Computed values

HSE06 predicts that the (001) surface of LiCaAs (Pnma) (3.9 Å film) has a calculated minimum direct band gap of 1.441 eV. sX-LDA predicts that Al2CaTe4 (100) (I422) (8.0 Å film) has a calculated minimum direct band gap of 2.312 eV. HSE06 predicts that ZrLa2MgO6 (010) (P2_1/c) (11.5 Å film) has a calculated minimum direct band gap of 4.846 eV. HSE06 predicts that a (110)-cut slab of PdBaTe (about 11 Å thick (on the ordered crystal's own axes)) has a calculated minimum direct band gap of 1.113 eV. HISS predicts that Hg4CdSeTe4 (010) (Imm2) (9.1 Å film) has a calculated minimum direct band gap of 1.537 eV. PBEsol+D3(BJ) gives a two-dimensional crystal of BSe (R3m) (1 layer) a calculated minimum direct band gap of 3.297 eV. WC gives GaCdSbTe (11-20) (R3m) (8.8 Å film) a calculated minimum direct band gap of 1.163 eV. HLE16 predicts that Zn3CdTe4 (R3m) has a calculated minimum direct band gap of 1.708 eV. HSEsol predicts that SrYAgSe3 (P21/m) has a calculated minimum direct band gap of 1.666 eV. optB88-vdW predicts that a sheet of SnPtSe4 (C2/m) (2 layers) has a calculated minimum direct band gap of 0.893 eV. HISS+SOC gives a sheet of Mo2STe3 (C2/m) (2 layers) a calculated minimum direct band gap of 1.345 eV. PBEsol predicts that AlInCu2Se4 (100) (I-42m) (11.3 Å film) has a calculated minimum direct band gap of 0.620 eV.